Calculated properties

r²SCAN+rVV10 run on (20-1)-oriented Rb2GeS3 surface in C2/m, terminated by Rb over S finished: outer atoms move out from slab middle (Rb) = -0.40 Å
r2SCAN run on YFe6Ga6 in Immm, (011) surface, ending in half a plane of Fe over 2 Ga finished: outer atoms move out from slab middle (Fe) = -0.15 Å